Calculated properties

Task: estimate the HSE06 result for Ba2PBr (R-3m) (on the lattice of Ba2PCl).
Answer: theoretical smallest valence-to-conduction band gap at the same k-point 1.712 eV

Q: What does TASK give for trigonal Na2PbSe2 (P-3m1)?
A: The theoretical smallest valence-to-conduction band gap at the same k-point is 2.944 eV.